Compound & Space group & Functional & Energy of mixing from BaZnOS and CaZnOS in the P3m1 structure [meV/atom] \\
\hline
BaCa2Zn3O3S3 & R3 & RPA@r²SCAN & -12.03 \\